Mn3Ga in Pm-3m; PBEsol; unit cell dimension a 3.582 Å; density ρ 8.477 g/cc; average nearest-neighbor distance 2.533 Å; average distance d$_{avg}$ from Ga to the 12 nearest atoms 2.533 Å [experiment: Mn3Ga (tetragonal, I4/mmm): density 7184 kg/m³ (300 K, from X-ray cell)]